DFT results

According to PW91, cubic Au (Im-3m) has a near-Fermi-level density of states (DOS, window half-width ≈ 0.2 eV) of 0.285 states/eV per atom and an average electron speed at the Fermi level of 14.02 10⁵ m/s.

According to r2SCAN, the (11-20) surface of hexagonal ZrWN2 (P-6m2) (3.6 Å film) has a near-Fermi-level density of states (DOS, window half-width ≈ 0.2 eV) of 0.457 states/eV per atom.

According to r2SCAN+rVV10, a neutral O interstitial in Nb3W2C2N3 (P3m1) (40-atom cell, from the pure elements) (remark: doubtful: it includes the strain energy of another functional's geometry) has a formation enthalpy of 3.76 eV.

At the r2SCAN level, the (010) surface of monoclinic CsK4 (C2/m) (14.7 Å film) shows a workfunction of 2.25 eV.

According to LAK, a B atom occupying a Si lattice site in monoclinic GeSiN2O (P2_1) (16.7% B) has a total spin moment per cell of 1 Bohr magnetons and a maximum local spin moment of 0.331 Bohr magnetons.

According to PBEsol, the neutral N vacancy (next to 2 In and 2 Sc) in tetragonal InSc2AlN4 (P-4m2) (32-atom cell) (remark: doubtful) has a total spin moment per cell of 0.498 Bohr magnetons and a maximum local spin moment of 0.067 Bohr magnetons.

According to r2SCAN, the (0001) surface of dhcp Co (6.0 Å film) has a net magnetization of 1.77 Bohr magnetons per atom.

According to PBEsol, the (010) surface of monoclinic Pb3Sn2S5 (C2/m) (6.3 Å film) has a workfunction of 3.94 eV.

At the r2SCAN level, the (11-20) surface of rhombohedral BiAlO3 (R3c) (5.4 Å film) (remark: doubtful: it includes the strain energy of another functional's geometry) shows a surface formation energy of 0.70 J/m^2.

At the r2SCAN level, the (010) surface of orthorhombic TiPtNiAl3 (Amm2) (7.8 Å film) shows a near-Fermi-level density of states (DOS, window half-width ≈ 0.2 eV) of 0.565 states/eV per atom.

At the LDA level, rhombohedral Ni2Al5 (R-3m) shows a unit cell dimension a of 2.791 Å, a lattice parameter c of 42.33 Å, a mass per unit volume of 4.402 g/cc, an average distance from each atom to its closest neighbor of 2.473 Å and a minimum distance between any two atoms of 2.415 Å.

According to PBE, the (001) surface of RuCo5 (P2/m) (18.6 Å film) has a workfunction of 5.01 eV.

At the LDA level, the neutral Li vacancy in monoclinic LiAg2 (P2/m) (24-atom cell) shows an average displacement of first-nearest-neighbor atoms away from the defect site of -0.026 Å and a maximum atomic displacement in the host lattice of 0.060 Å.

According to LDA, rhombohedral MgCdZn3S5 (R3m) (remark: without LO-TO splitting) has a highest Γ-point phonon frequency of 403 cm-1.

According to PBE0, Mg substituting for Al (site 5 of 5) in InAl5N6 (P3m1) (6.67% Mg) (remark: doubtful: the moment doesn't fit the electron count, so bands are partly filled on this k-mesh) has a computed widest band gap in the vicinity of the Fermi level of 2.551 eV, a computed ε(lowest unoccupied) − ε(highest occupied) of 0.000 eV, a total spin moment per cell of 0.778 Bohr magnetons and a maximum local spin moment of 0.198 Bohr magnetons.

At the PBEsol level, monoclinic Mg6SeSTe4 (Cm) shows a cell volume per atom of 23.4 Å³/atom.